DFT results

DFT-HSE06 run on zircon (ZrSiO4), (N_O + Vac_O) complex, ground-state configuration in each charge state (remark: not checked against measurements) finished: relaxation volume (charge -1, Fermi level at the valence band top) = -0.3 Å³, relaxation volume (charge -1, Fermi level at the conduction band bottom) = -4.7 Å³, slope of the formation energy with tensile biaxial strain in the (001) plane (charge -1, Fermi level at the valence band top) = -13 meV/%, slope of the formation energy with tensile strain under uniaxial stress along [100] (charge -1, Fermi level at the valence band top, minimum over orientations) = -16 meV/%, slope of the formation energy with tensile strain under uniaxial stress along [100] (charge -1, Fermi level at the valence band top, maximum over orientations) = 3 meV/%
DD-r²SCAN run on hexagonal lanthanum(III) oxide, (Sr_La + H_i) complex, ground-state configuration in each charge state (remark: not checked against measurements) finished: relaxation volume (charge 0) = 5.1 Å³, slope of the formation energy with tensile biaxial strain in the (001) plane (charge 0) = -101 meV/%, slope of the formation energy with tensile strain under uniaxial stress along [100] (charge 0, minimum over orientations) = -48 meV/%, slope of the formation energy with tensile strain under uniaxial stress along [100] (charge 0, maximum over orientations) = -1 meV/%